When tetragonal (P42/nmc) HfO2 with La on 3.12% of the cation sites and H on 1.56% of the anion sites (stress-free, one quasi-random Hf31LaO63H cell) is calculated with r²SCAN+rVV10 (remark: the tetragonal cell is distorted, and is tetragonal only on average; the cell is held, and may deform if free), the effective IR-active phonon frequency is 149 cm⁻¹.